First-principles data

| formula | symmetry | functional | largest spin moment on one atom [μB] |
|---|---|---|---|
| Mg7CuO8 | P4/mmm | hybrid DFT (HSE06) | 0.777 |